Simulation summary

Crystal & Space group & Method & Remark & Formation energy [eV/atom] & measured \\
\hline
TiGa2Al3 & P-4m2 & r2SCAN & - & -0.24 & - \\
ordered HgS$_{0.8}$Se$_{0.2}$ & No. 160 & HSE06 & - & -0.26 & - \\
Li2TlGaTe4 & I-4 & PET-OMAD-S+D3(BJ) (machine-learned potential) & - & -0.43 & - \\
ordered HgS$_{0.8}$Te$_{0.2}$ & No. 160 & r2SCAN & - & -0.19 & - \\
Au8 Hf1 Sc1 Zn2 & No. 2 & PBEsol & - & -0.45 & - \\
Ge1 Pd5 Sb1 & No. 123 & MACE-MPA-0 (machine-learned potential) & - & -0.45 & - \\
Ni4ZnAs3 & P-6m2 & HSE06 & doubtful: it includes the strain energy of another functional's geometry & -0.24 & - \\
GaAl3PAs3 & R3m & vdW-DF-cx & doubtful: it includes the strain energy of another functional's geometry & -0.46 & - \\
B19 MoRh & No. 51 & r2SCAN & - & -0.19 & - \\
AgHfZn4 & P6/mmm & rev-vdW-DF2 & doubtful: it includes the strain energy of another functional's geometry & -0.15 & - \\
ordered Hf$_{0.5}$Zr$_{1.5}$Zn & No. 99 & BEEF-vdW & - & -0.17 & - \\
Al2 Mg1 Se4 & No. 121 & LDA & doubtful: it includes the strain energy of another functional's geometry & -0.95 & - \\
kesterite Ag2GeS4Zn & - & r2SCAN & - & -0.50 & Ag2GeS4Zn (phase not stated): formation enthalpy = -449.2 kJ/mol (298.15 K, from equilibrium with GeS, GeS2 and ZnS, extrapolated from about 500 K, EMF of galvanic cells) \\
Al1 Cd1 Cr1 F6 & No. 149 & PBEsol & doubtful: it relaxed to a cell whose proportions differ from the given one's by over 8% & -2.11 & - \\
Ga4 Hf1 Sb4 Sc3 & No. 107 & vdW-DF-cx & doubtful: it includes the strain energy of another functional's geometry & -0.51 & - \\
In1 Sb1 Te4 & No. 12 & PET-OMAD-S (machine-learned potential) & - & -0.13 & - \\